Simulation summary

According to GGA-PBE, MgZnSi2O6 (Cm) (1 + 1 superlattice) has a mean distance from Mg to its 6 nearest neighbours of 2.262 Å and a mean distance from Zn to its 6 nearest neighbours of 2.266 Å.
According to PBE+D3(BJ), a 2D slab of ordered In0.5Ga0.5Se0.5Te0.5 (remark: doubtful) has an ionization energy of 4.88 eV.